Task: estimate the DFT (r2SCAN) result for a Ge atom occupying a P lattice site (Ge_P) (site 2 of 4) in a sheet of silicon diphosphide (SiP2) (sublattice concentration 1/32).
Answer: electron affinity 5.27 eV

Q: What does HLE16 give for a (110) film of SrSiAs2 (about 10 Å thick (on the ordered crystal's own axes))?
A: The electron affinity is 3.78 eV.

Q: What does hybrid DFT (HSE06) give for the (100) surface of Cd2SnGeAs4 (space group I-42m) (14.7 Å film)?
A: The electron affinity is 4.78 eV.

Q: What does hybrid DFT (HSE06) give for the (100) surface of CaVAs2O8 (space group C2/m) (4.0 Å film)?
A: The electron affinity is 6.17 eV.

Task: estimate the HSEsol+SOC result for the (001) surface of HfO2 (space group Pbcn) (10.4 Å film).
Answer: electron affinity 2.50 eV
As measured, HfO2 (phase not stated) has an electron affinity of 2.5 eV.

Q: What does DFT (r2SCAN) give for AlSr2GeP(010) (space group P2_1/m) (12.7 Å thin film)?
A: The electron affinity is 2.85 eV.

Task: estimate the DFT (r2SCAN) result for a (100)-oriented surface of bismuth oxyselenide (Bi2O2Se) (space group C2/c) (12.4 Å thin film).
Answer: electron affinity 2.81 eV

Task: estimate the r2SCAN+D3(BJ) result for an atomically thin sheet of Ti2Hf3Se10 (space group C2/m) (1 monolayer).
Answer: electron affinity 5.38 eV